Computed values

## hydroxylated α-Al2O3(0001) termination with 15.3 μ-OH/nm², Al atom (in CH3Al; bonded to C, and to 3 O of the surface) of the adsorbed product of the step O-H* + O-AlMe2* → (O)2AlMe* + CH4 (earlier: AlMe3 monomer binds at O-H and loses Me as CH4), coverage 0.73 per nm²
r2SCAN on r2SCAN+rVV10 geometries results
remark: the product may have lower forms
Bader charge of Al (ground state): 2.41 e
Bader charge of Al (with the core hole, counting its charge): 2.74 e
adsorbate's gain of Bader electrons with the core hole (which overstates the charge transfer): 0.36

## aluminium nitride (AlN), pair made of N-site C and an Al monovacancy, charge -2
r²SCAN results
Bader charge of Al (mean over 3 atoms 2.3 Å from the defect's centre): 2.37 e
Bader charge of N (mean over 3 atoms 2.6 Å from the defect's centre): -2.26 e
Bader charge of Al (mean over 5 atoms 3.3 Å from the defect's centre): 2.40 e
Bader charge of N (mean over 3 atoms 3.8 Å from the defect's centre): -2.37 e
Bader charge of Al (mean over 2 atoms 3.8 Å from the defect's centre): 2.39 e
Bader charge of Al (mean over 2 atoms 3.9 Å from the defect's centre): 2.39 e

## α-cristobalite SiO2(101) surface with 4.9 single silanol groups per nm², Al atom (in C3H9Al; bonded to 3 C, and to O of the surface) of the adsorbed product of the step O-SiMe3* + Al2Me6 → O-Al2Me5* + SiMe4 (earlier: SiMe3(NMe2) binds at O-H and loses NMe2 as HNMe2), coverage 0.61 per nm²
r2SCAN on r2SCAN+rVV10 geometries results
remark: the product may have lower forms
Bader charge of Al (ground state): 2.31 e
Bader charge of Al (with the core hole, counting its charge): 2.40 e
adsorbate's gain of Bader electrons with the core hole (which overstates the charge transfer): 0.13

## clean (110) surface of RuAl, surface Al atom (bonded to 6 Ru and 3 Al, and to Cl of the adsorbate; level with the adsorbate-free surface's top heavy atom) beside reacted SiCl4 (split into Cl2Si (on Ru) and 2 × Cl (on Al and Ru)), coverage 1.00 per nm²
r2SCAN on r2SCAN+rVV10 geometries results
remark: other products may be lower
Bader charge of Al (ground state): 1.93 e
Bader charge of Al (with the core hole, counting its charge): 0.61 e

## pristine Al(111), surface Al atom (bonded to 6 Al, and to N of the adsorbate; 0.4 Å above the adsorbate-free surface's top heavy atom) beside intact adsorbed pyridine, coverage 0.91 per nm²
r2SCAN on r2SCAN+rVV10 geometries results
Bader charge of Al (ground state): 0.60 e
Bader charge of Al (with the core hole, counting its charge): -0.60 e

## bare NiAl(110), surface Al atom (bonded to 6 Ni and 2 Al, and to O of the adsorbate; 0.2 Å above the adsorbate-free surface's top heavy atom) beside intact adsorbed AlMe2(OiPr), coverage 1.08 per nm²
r2SCAN on r2SCAN+rVV10 geometries results
Bader charge of Al (ground state): 1.87 e
Bader charge of Al (with the core hole, counting its charge): 0.54 e

## beta-trisilicon tetranitride in P63/m, pair made of Si-site Al and N-site O, charge 0, on the N site with 3 Si at 1.73 Å, atom: Al with 3 N at 1.81 Å and 1 O at 1.89 Å, part of the defect
r²SCAN results
Bader charge of Al (ground state): 2.44 e

## TaTiN2 in I41/amd, Al–vacancy pair moving on the N sublattice, an ordered alloy
r²SCAN results
Bader charge of Al (in the lowest state): 0.32 e
magnetic moment of Al (in the lowest state): 0.0 μB
relaxation volume (in the lowest state): 11.7 Å³
shortest Al-Ti distance (in the lowest state): 2.27 Å
shortest Al-Ta distance (in the lowest state): 2.44 Å
shortest Al-N distance (in the lowest state): 2.85 Å